First-principles data

compound, symmetry, system, theory, cleavage energy [J/m2]
ScHO2, Cmc21, "two-dimensional (2D) nanosheet, 2-layer slab", rev-vdW-DF2, 0.8
Bi2InSbTe6, Pm, "two-dimensional (2D) nanosheet, 2-layer slab", PBE+D3, 0.4
TiSnS2Se2, P2/m, "sheet, 1 layer", PBE+D3(BJ), 0.4
BN (boron nitride), P-6m2, "two-dimensional (2D) nanosheet, 1 ML", DFT-LDA, 0.2